DFT results

Ba2CaS3 in #71 / LDA (remark: doubtful) / electron effective mass 0.41 m0